DFT results

We ran TM on a neutral Pd vacancy (3-fold site) in Sr3Pd4Sb4 (Immm) (33-atom cell, from the pure elements) (remark: doubtful: it includes the strain energy of another functional's geometry) and found that its E_f is 0.9 eV.

We ran PET-OMat-S (machine-learned potential) on a neutral Mn antisite on the Ni site (MnNi) (next to 4 Fe, 4 Mn, 2 Ni and 2 Pd) in Mn2Fe4PdNi5 (P2/m) (24-atom cell, from the pure elements) and found that its E_f is 0.6 eV.